First-principles data

When an O atom (neighbours Ga at 1.82 Å (which has 3 O), Zn at 1.94 Å (4 O), In at 2.07 Å (5 O); 2.84 Å from the defect) at an O vacancy (charge 0; the missing O was bonded to 2 In and 1 Ga; nearest metals In at 1.7 Å, Ga at 1.7 Å, In at 1.8 Å, Zn at 3.4 Å and In at 3.8 Å) in reduced-density amorphous InGaZnO4 (ρ = 4.75 g cm⁻³) is calculated with r2SCAN meta-GGA (remark: such values missed their lab check; a learned potential made the glass), the ¹⁷O quadrupolar coupling constant C_Q is 4.78 MHz and the asymmetry ηQ of the quadrupole coupling tensor is 0.81.